Simulation summary

HSE06 hybrid DFT run on YAl3N4 in Cm, #8, point defect Re_Y, atomically ordered alloy finished: Re–N nearest-neighbour bond length for charge +1 = 1.89 Å, rhenium displacement from the lattice site in the +1 charge state = 0.24 Å, Re–N nearest-neighbour bond length for charge 0 = 1.95 Å, rhenium displacement from the lattice site in the 0 charge state = 0.21 Å, Re–N nearest-neighbour bond length for charge -2 = 1.81 Å, rhenium displacement from the lattice site in the -2 charge state = 0.61 Å